First-principles data

crystal	symmetry	method	result
PuNiIr	Imma	r2SCAN	states at the Fermi level per eV per atom of its element (Pu 6d) 0.41; states at the Fermi level per eV per atom of its element (Pu 5f) 1.59; states at the Fermi level per eV per atom of its element (Ni 3d) 0.60; states at the Fermi level per eV per atom of its element (Ir 5d) 0.62
Ho<sub>5</sub>Pt<sub>4</sub>	Pnma	r2SCAN	states at the Fermi level per eV per atom of its element (Ho 5d) 0.77; states at the Fermi level per eV per atom of its element (Pt 5d) 0.13